## tricarbonyl(2,3-dimethylbutadiene)ruthenium adsorbed on W(110), with half a layer of O in threefold hollows (2×1), coverage 0.88 per nm², intact
rev-vdW-DF2 results
remark: not checked against measurements; at best metastable, as a reacted form is lower in r2SCAN+rVV10
adsorption energy (negative if bound): -1.43 eV

## AlEt3 adsorbed on amorphous Si3N4 with 4.3 NH2 and 4.3 NH per nm², adsorbed as the whole molecule, 0.86 per square nanometre
rev-vdW-DF2//r²SCAN+rVV10 results
remark: not checked against measurements; one small patch, and a learned potential made the glass; counts from the monomer, though the vapour can be largely dimers; the surface is metastable, as it has a lower form
adsorption energy (negative if bound): -1.61 eV

## SiI4 on Si(100)(2×1) with a single OH and a single H on each dimer, the OH groups aligned on one side of the row, adsorbed as the whole molecule, 0.85 per square nanometre
RPBE-D3//r²SCAN+rVV10 results
remark: not checked against measurements
adsorption energy (negative if bound): -0.63 eV

## AlCl3/amorphous Al2O3 adsorption system with a bare substrate, adsorbed as the whole molecule, 0.90 per square nanometre
ωB97M-V//r²SCAN+rVV10 results
remark: not checked against measurements; partly dissociated, with a bond stretched by over 18%; one small patch, and a learned potential made the glass; counts from the monomer, though the vapour can be largely dimers; a bond of the surface opens
adsorption energy (negative if bound): -3.52 eV

## HI(ads) on O-precovered Mo(110) with an O areal density of 10.7 × 10^14 cm⁻², slab area 1.12 × 10⁻¹⁴ cm² per cell
rev-vdW-DF2 results
remark: this method missed its lab check on clean surfaces; the layer has a lower arrangement that the search missed
adsorption energy E_ads (negative = bound): -0.85 eV

## α-cristobalite SiO2(101) with 4.9 Cl per nm² and adsorbed H2O, adsorbed as the whole molecule, 0.61 per square nanometre
RPA@PBEsol//r²SCAN+rVV10 results
remark: not checked against measurements
adsorption energy (negative if bound): -0.17 eV

## TiCl4-adsorbed hydroxylated bixbyite Y2O3 (111) surface, 3.1 bridging OH groups/nm², adsorbed as the whole molecule, 0.52 per square nanometre
r²SCAN+rVV10 results
remark: not checked against measurements; at best metastable, as a reacted form is lower in r2SCAN+rVV10
adsorption energy (negative if bound): -3.33 eV

## SiH3Cl adsorbed on bare NiSi(010), in the setting Pnma, whose b is the shortest axis, coverage 0.89 per nm², intact
RPBE results
remark: not checked against measurements; partly dissociated, with a bond stretched by over 18%; the thin slab distorts; the surface is metastable, as it has a lower form; at best metastable, as a reacted form is lower in r2SCAN+rVV10
adsorption energy (negative if bound): -0.13 eV

## chd adsorbed on Al-terminated γ-TiAl(110), chd: 1,3-cyclohexadiene
r²SCAN+rVV10//rev-vdW-DF2 results
remark: the same calculation in rev-vdW-DF2 missed its lab check; the slab's lower magnetic state isn't used
adsorption energy E_ads (negative = bound): -0.67 eV
formation energy relative to CH4(g) and H2(g): 6.73 eV

## PH3 adsorbed on fluorinated wurtzite ZnO(10-10), with 11.9 F per nm², coverage 0.75 per nm², intact
RPBE-D3//r²SCAN+rVV10 results
remark: not checked against measurements; the surface is metastable, as it has a lower form; a bond of the surface opens
adsorption energy (negative if bound): -0.74 eV

## HfCl4/InP(110) adsorption system with a bare substrate, adsorbed as the whole molecule, 0.68 per square nanometre
HSE06-D3//r²SCAN+rVV10 results
remark: the same calculation in r2SCAN+rVV10 missed its lab check
adsorption energy (negative if bound): -1.77 eV

## HCOOH adsorbed at the hydroxylated (001) surface of anatase TiO2, with a terminal OH density of 4.7 nm⁻², adsorbed as the whole molecule, 0.78 per square nanometre
rev-vdW-DF2//r²SCAN+rVV10 results
remark: not checked against measurements; the real surface's reconstruction is left out
adsorption energy (negative if bound): -0.80 eV